Sc4CoRhCu2 (R-3m) was studied in DFT-r2SCAN, where its mean Bader charge (Sc) equals 1.49 e, its mean Bader charge (Co) equals -1.50 e, its mean Bader charge (Rh) equals -1.98 e and its mean Bader charge (Cu) equals -1.25 e.